| formula | symmetry | case | functional | cell volume per atom [Å3/atom] |
|---|---|---|---|---|
| Cu2GaAl2 | P3m1, trigonal | pressurized to 8 GPa | PBEsol | 13.6 |